Simulation summary

r2SCAN+rVV10//rev-vdW-DF2 predicts that the dissociation Al(CH3)2Cl* → Al(CH3)2* + Cl* on the mixed Al/Ni-terminated NiAl(110) surface precovered with 2.4 dmap per nm² (1.64 nm² cell, dmap: 1-dimethylamino-2-propoxide) (remark: the same calculation in rev-vdW-DF2 missed its lab check on clean surfaces' barriers; the layer has a lower arrangement that the search missed) has a transition-state energy relative to the adsorbed reactant of 0.25 eV. r2SCAN+rVV10//rev-vdW-DF2 predicts that the transfer of one Cl atom from adsorbed Al(Me-amd)Cl2 to the Al/Ru-terminated RuAl(110) surface to give adsorbed Al(Me-amd)Cl (Me-amd: N,N'-dimethylacetamidinate) (remark: the same calculation in rev-vdW-DF2 missed its lab check; the slab's lower magnetic state isn't used) has a transition-state energy relative to the adsorbed reactant of 0.14 eV and a transition-state energy relative to the gas-phase reactant of -2.33 eV. RPBE//rev-vdW-DF2 gives the reaction N2H4* → 2 NH2* on Rh(211) precovered with 1.7 hfac per nm² (1.78 nm² cell, hfac: hexafluoroacetylacetonate) (remark: the layer rearranges into a higher form than its reference, and a lower one may exist; the layer has a lower arrangement that the search missed; the search may have missed a lower arrangement of the layer) a transition-state energy relative to the adsorbed reactant of 0.01 eV. rev-vdW-DF2 predicts that the reaction Cu(CF2C(O)CHC(CF3)O)(hfac)* → Cu(CF2C(O)CHC(CF3)O)* + hfac* on Al/Cu-terminated η2-CuAl(001) (axes b < c < a) (hfac: hexafluoroacetylacetonate) (remark: this method missed its lab check; only an estimate, as no saddle converged; further bonds break past the saddle) has a transition-state energy relative to the adsorbed reactant of 0.35 eV. rev-vdW-DF2 predicts that the reaction Si3H8* → SiH3SiHSiH3* + H* on Si-terminated TaSi2(10-12) precovered with 7.9 Br per nm² (1.53 nm² cell) (remark: this method missed its lab check on clean surfaces' barriers; the surface itself rearranges; an adsorbed state may be short-lived; it may split as it lands; the layer has a lower arrangement that the search missed; the layer rearranges into a higher form than its reference, and a lower one may exist; may include a further rebuilding of the surface; only an estimate, as no saddle converged) has a transition-state energy relative to the adsorbed reactant of 1.82 eV. RPBE//rev-vdW-DF2 gives the dissociation SiHCl3* → SiCl3* + H* on the mixed Ru/Si-terminated RuSi(110) surface (CsCl structure) precovered with 3.1 PF3 per nm² (periodic surface cell of 0.97 square nanometres) (remark: the reactant is unbound in this method, so this means little) a transition-state energy relative to the adsorbed reactant of 1.15 eV. optB88-vdW//rev-vdW-DF2 predicts that the reaction Co(tmeda)Cl2* → CoCl2* + tmeda* on Co/Si-terminated CoSi(100) precovered with 10.2 H per nm² (1.56 nm² cell, tmeda: tetramethylethylenediamine) (remark: the same calculation in rev-vdW-DF2 missed its lab check on clean surfaces' barriers; the barrier may be too high, as the path starts above the reactants' lowest state; only an estimate, as no saddle converged) has a transition-state energy relative to the adsorbed reactant of 0.85 eV and a transition-state energy relative to the gas-phase reactant of -0.51 eV. optB88-vdW//rev-vdW-DF2 gives OCHCH2CO* → CHCH2CO* + O* on Ir(100) (remark: the same calculation in rev-vdW-DF2 missed its lab check) a transition-state energy relative to the adsorbed reactant of 0.59 eV.